DFT results

CaOsO2S (P4/mmm) was studied in PBE, where its computed band gap equals 0.0 eV.